| crystal | space group | system | functional | remark | principal ²⁷Al hyperfine value (smallest in size) [MHz] | principal ²⁷Al hyperfine value (middle in size) [MHz] | principal ²⁷Al hyperfine value (largest in size) [MHz] |
|---|---|---|---|---|---|---|---|
| wurtzite AlN | P63mc | Mn on Al's site, charge 0, spin 2, about C3v symmetry, nucleus: Al with 4 N at 1.86 to 1.90 Å, 3.13 Å from the atom with the most spin, mean of 6 alike | hybrid DFT (HSE06) | the isotropic part lacks core polarization | 3.49 | 3.94 | 5.76 |